First-principles data

Ba2Pd9Sb3 (space group C2/c), (11-1) facet | r²SCAN | surface energy: 0.88 J/m^2